Computed values

We ran HSE06 on orthorhombic Li6O2Te [Pmmn, No. 59] and found that its magnetic moment is 0.00 μB/atom.
When tetragonal Nb5Au2Zn [P4/mmm, No. 123] is calculated with r2SCAN (remark: the magnetic order is undecided), the magnetic moment is 0.06 μB/atom.
When monoclinic Cs4AsCl3 [P21, No. 4] is calculated with r²SCAN+rVV10, the magnetic moment is 0.00 μB/atom.
When TiTaC [P-1] is calculated with r2SCAN, the magnetic moment is 0.00 μB/atom.